Simulation summary

Compound	Symmetry	Case	Theory	Remark	Result
Hg₂MnZnS₂Se₂	P1	+3% biaxial strain in the (001) plane, other dimensions held	GW (G0W0 from r2SCAN)	-	calculated E_gap 0.94 eV
LaTi₂Si₄	I4/mmm	-	PBEsol	-	incompressibility 120 GPa
CdAgZn	P6̄m2	-	WC	-	DOS within ~0.2 eV of EF 0.210 states/eV per atom; mean magnitude of the group velocity on the Fermi surface 12.30 10⁵ m/s
HfTh₂O₃I₆	Cm	-	rVV10	-	atomic volume 27.8 Å^3/atom
Mg5ZnO6	P-6m2	-	PBEsol	without LO-TO splitting	highest-frequency Γ mode without LO–TO splitting 618 cm-1
Pt6Ag2B	Fm-3m	-	optB86b-vdW	doubtful	DOS within ~0.2 eV of EF 0.871 states/eV per atom
L12 Ni3Co	Pm-3m	-	HSE06	-	atomic volume 11.1 Å^3/atom
K2HfF4Br2	C2/m	-	PBEsol	-	Debye temperature derived from elastic moduli 143.4 K